With r2SCAN meta-GGA, we obtain for GaNiDy$_3$S$_7$ (space group P6$_3$) a Curie Weiss temperature without 4f moments of -116 K.

With r2SCAN meta-GGA, we obtain for Co$_3$TbB$_2$ (space group P6/mmm) (remark: The state that began with all its spins parallel has moments of quite other sizes, and lies 17 meV per spin above this order in r2SCAN, which is far less than in the model. So its spins don't follow the model, and none of these values can be relied on) a Curie Weiss temperature without 4f moments of 20 K.